Computed values

According to r²SCAN, from the elastic constants, LaSrBr5 (space group P21/c, No. 14) has a polycrystalline longitudinal sound velocity of 3.19 km/s, a vt (polycrystal) of 1.67 km/s and a Debye temperature (TD) derived from the elastic tensor of 173 K. According to r²SCAN+rVV10, from the elastic constants, SnClF (space group Pnma) has a polycrystalline longitudinal sound velocity of 2.89 km/s, a vt (polycrystal) of 1.64 km/s and a Debye temperature (TD) derived from the elastic tensor of 187 K. At the r²SCAN, from the elastic constants level, Re7Sr4O28Cl (space group P1, No. 1) shows a polycrystalline longitudinal sound velocity of 2.34 km/s, a vt (polycrystal) of 1.35 km/s and a Debye temperature (TD) derived from the elastic tensor of 161 K. At the r²SCAN, from the elastic constants level, BeOs4ReW2B2 (space group P4/mbm, No. 127) shows a polycrystalline longitudinal sound velocity of 5.70 km/s, a vt (polycrystal) of 3.17 km/s and a Debye temperature (TD) derived from the elastic tensor of 457 K. According to r²SCAN+rVV10, from the elastic constants, LaPaN2Se (space group Amm2) has a polycrystalline longitudinal sound velocity of 4.52 km/s, a vt (polycrystal) of 2.41 km/s and a Debye temperature (TD) derived from the elastic tensor of 283 K. At the r²SCAN, from the elastic constants level, delafossite cuprous aluminate (space group R-3m, No. 166) shows a polycrystalline longitudinal sound velocity of 7.72 km/s, a vt (polycrystal) of 4.15 km/s and a Debye temperature (TD) derived from the elastic tensor of 622 K. According to r²SCAN, from the elastic constants, PdBeS2 (space group P42/mmc, No. 131) has a polycrystalline longitudinal sound velocity of 5.78 km/s, a vt (polycrystal) of 2.79 km/s and a Debye temperature (TD) derived from the elastic tensor of 361 K. At the r²SCAN, from the elastic constants level, Si3P2 (space group C2/m, No. 12) shows a polycrystalline longitudinal sound velocity of 5.70 km/s, a vt (polycrystal) of 3.34 km/s and a Debye temperature (TD) derived from the elastic tensor of 341 K.